[r²SCAN] hexagonal La3AuIn3Ge2 in No. 189: interband ε2 (0.5 eV) = 67, interband ε2 (0.75 eV) = 39, interband ε2 (1 eV) = 30, interband ε2 (1.25 eV) = 33, interband ε2 (1.5 eV) = 33, interband ε2 (2 eV) = 23